Within rev-vdW-DF2, the CH3CCHC(CH3)O adsorbate on the Al/Sc-terminated Al3Sc(111) facet is found to have a length of the C–O bond in the adsorbed state of 1.38 Å.